hexagonal magnesium diboride(11-20) slab, 4.6 Å thin film / PET-MAD-S 1.6 (machine-learned potential) / surface energy per unit area 2.67 J/m^2
trigonal ordered In0.5Ga0.5N(11-20) slab (No. 156), 8.4 Å thin film / DFT-PBEsol / surface energy per unit area 1.39 J/m^2
ZrSnTe (P4/nmm), (100) surface, 10.3 Å film / DFT-PBE / surface energy per unit area 0.84 J/m^2
HfTiO4 (P21), (100) surface, 14.6 Å film / DFT-PBEsol / surface energy per unit area 1.45 J/m^2
trigonal lanthanum yttrium sulfide (LaYS3) (No. 156), (11-20) surface plane, 9.0 Å thin film / MACE-MPA-0 (machine-learned potential) / surface energy per unit area 0.55 J/m^2
ZrTi4N5 (I4/m), (001) surface, 6.4 Å film / PET-OMat-S (machine-learned potential) / surface energy per unit area 1.05 J/m^2
C40 TaSi2 (P6222), (0001) surface, 8.8 Å film / DFT-PBE / surface energy per unit area 2.33 J/m^2
trigonal ordered Ga0.5Al0.5As0.5Sb0.5(11-20) slab (No. 156), 6.3 Å thin film / MACE-MPA-0 (machine-learned potential) / surface energy per unit area 0.42 J/m^2
cubic ruthenium metal (Ru) (No. 225), (110) surface plane, 8.0 Å thin film / DFT-PBEsol / surface energy per unit area 3.26 J/m^2
tetragonal ordered MgSn0.5Si0.5N2(100) slab (No. 82), 11.8 Å thin film / revPBE (remark: doubtful: it includes the strain energy of another functional's geometry) / surface energy per unit area 2.63 J/m^2
tetragonal ZrTi2CN2(110) slab (No. 107), 6.5 Å thin film / DFT-PBEsol / surface energy per unit area 1.56 J/m^2
monoclinic tetratantalum hafnium pentacarbide (HfTa4C5) (No. 12), (100) surface plane, 13.7 Å thin film / DFT (r2SCAN) (remark: doubtful: it includes the strain energy of another functional's geometry) / surface energy per unit area 3.72 J/m^2
rhombohedral Al4AgCo(11-20) slab (No. 166), 4.1 Å thin film / SevenNet-l3i5 (machine-learned potential) / surface energy per unit area 1.22 J/m^2
zinc-blende aluminium phosphide(110) slab, 5.8 Å thin film / DFT (r2SCAN) (remark: doubtful: it includes the strain energy of another functional's geometry) / surface energy per unit area 1.10 J/m^2
NaCl-type hafnium monocarbide(001) slab, 20.7 Å thin film / PET-OMAD-S (machine-learned potential) / surface energy per unit area 1.91 J/m^2 [expt.: HfC (phase not stated): mean surface energy 2.13 J/m² (1723 K, multiphase equilibrium)]
trigonal K3BrI2(10-10) slab (No. 164), 8.6 Å thin film / DFT-PBE / surface energy per unit area 0.22 J/m^2
hexagonal AlW2N(10-10) slab (No. 194), 7.4 Å thin film / DFT-PBEsol (remark: doubtful: it includes the strain energy of another functional's geometry) / surface energy per unit area 2.98 J/m^2
hexagonal Ru3Fe(0001) slab (No. 194), 10.4 Å thin film / DFT-PBEsol (remark: doubtful) / surface energy per unit area 3.08 J/m^2
B2 NiAl (Pm-3m), (110) surface, 8.1 Å film / AM05 (remark: doubtful: it includes the strain energy of another functional's geometry) / surface energy per unit area 2.01 J/m^2
orthorhombic calcium diantimonide (CaSb2) (No. 63), (100) surface plane, 9.1 Å thin film / DFT (r2SCAN) (remark: doubtful: it includes the strain energy of another functional's geometry) / surface energy per unit area 0.70 J/m^2
TaNb3N4 (Imm2), (100) surface, 5.9 Å film / DFT (r2SCAN) (remark: doubtful: it includes the strain energy of another functional's geometry) / surface energy per unit area 2.81 J/m^2
Ga2AlP3 (Imm2), (100) surface, 3.9 Å film / PET-OMAD-S (machine-learned potential) / surface energy per unit area 0.77 J/m^2
ZnCd2Hg3S3Te3 (Cm), (010) surface, 6.5 Å film / DFT-PBEsol / surface energy per unit area 0.26 J/m^2
D03 CoFe3(110) slab (No. 225), 4.0 Å thin film / EAM (force field) / surface energy per unit area 1.61 J/m^2